DFT results

AM05 predicts that InBAs2 (R3m) has a DOS within ~0.2 eV of EF of 0.118 states/eV per atom. PBE predicts that the zirconium titanium palladium silicide ZrTiPdSi3 (Amm2, no. 38) has a DOS within ~0.2 eV of EF of 0.695 states/eV per atom. PBE gives cubic perovskite lanthanum cobalt oxide (at 6 GPa) a DOS within ~0.2 eV of EF of 0.741 states/eV per atom, a spin polarization P close to the Fermi level of -76.33 % and a largest local magnetic moment (spin contribution) of 1.136 Bohr magnetons. PBE gives SrMgDySbO6 (F-43m) a DOS within ~0.2 eV of EF of 0.615 states/eV per atom, a spin polarization P close to the Fermi level of -95.34 % and a largest local magnetic moment (spin contribution) of 4.896 Bohr magnetons.